Calculated properties

## TaNi$_{9}$Al$_{2}$ (space group P4/mmm, No. 123)
r²SCAN results
field gradient Vzz (Ta): 2.47 ×10²¹ V/m²
field gradient's asymmetry (Ta): 0.00
quadrupole coupling size (Ta): 189 MHz
highest NQR line (Ta): 40.6 MHz
field gradient Vzz (Al): 0.04 ×10²¹ V/m²
field gradient's asymmetry (Al): 0.00

## HfTi$_{6}$Bi (space group Amm2, No. 38)
r²SCAN results
calculated band gap with spin-orbit coupling: 0.00 eV

## La$_{5}$Rh$_{4}$ (space group Pnma, No. 62)
r²SCAN results
elastic constant (C44): 18.2 GPa
elastic constant (C55): 14.8 GPa
elastic constant (C66): 15.2 GPa

## CaNi$_{2}$O$_{4}$ (space group P-1, No. 2)
r2SCAN+U results
elastic constant (C45): -1.5 GPa
elastic constant (C46): -4.3 GPa
elastic constant (C56): -9.7 GPa

## RhPt12Sb3 (space group P4/mmm)
r²SCAN results
states at Fermi level with spin-orbit coupling: 0.72 per eV per atom

## C$_{10}$H$_{12}$Br$_{6}$N$_{4}$O (space group Fdd2, No. 43)
r2SCAN+rVV10 results
hole mass (along c): 5.8 m_e
hole mass (along b): 9.1 m_e
hole mass (along a): 31 m_e

## Y$_{3}$Rh$_{7}$Zn$_{2}$ (space group R-3m, No. 166)
r²SCAN results
absorption of a small sphere in water (400 to 700 nm): 14 μm²/μm³
absorption of a small sphere in water (700 to 1350 nm): 3.3 μm²/μm³

## TlHgUBr$_{6}$ (space group P-31c, No. 163)
HSE06 results
sizes of the largest moments within atomic spheres (U): 1.22 μB